r2SCAN predicts that Ag5Ca3 [P-62m] has a reflectivity (450 nm) of 67 %, a reflectivity (550 nm) of 68 %, a reflectivity (633 nm) of 77 % and a reflectivity (650 nm) of 77 %.